compound; system; method; remark; energy of the activated complex relative to the reactant in the gas phase [eV]
O2* → 2 O* on Cl-precovered Ru(0001) (5.9 Cl/nm²); surface cell area 1.02 nm²; rev-vdW-DF2; "this method missed its lab check on clean surfaces' barriers; any barrier to entering the layer is left out"; -1.77
dissociation of adsorbed Si2H6 to adsorbed SiH3SiH2 and H on Ir(211) with 1.6 preadsorbed acetylacetonate ligands per nm²; 1.82 nm² cell, acac: acetylacetonate; optB88-vdW//rev-vdW-DF2; "the same calculation in rev-vdW-DF2 missed its lab check on clean surfaces' barriers; the layer has a lower arrangement that the search missed; the search may have missed a lower arrangement of the layer; the saddle is mainly another motion than the bond's breaking; a reactant or product has no intact minimum"; -0.61
reaction Rh(C2H4)2(Cp)* → Rh(cyclo[CCHCHCHCH])(C2H4)2* + H* on Rh(211) precovered with 7.3 CO per nm²; surface cell area 1.78 nm²; rev-vdW-DF2; this method missed its lab check on clean surfaces' barriers; -1.12
dissociation of adsorbed Mo(CH2CHCHCH2)3 into adsorbed Mo(CH2CHCHCH2)2(CH2CHCCH2) and H on O-precovered Mo(110) (11.4 O atoms per nm²); surface cell area 1.75 nm²; RPBE//rev-vdW-DF2; "the layer has a lower arrangement that the search missed; the barrier may be far too high, as the path may not begin at the reactant's lowest pose; the layer rearranges into a higher form than its reference, and a lower one may exist; any barrier to entering the layer is left out"; 1.42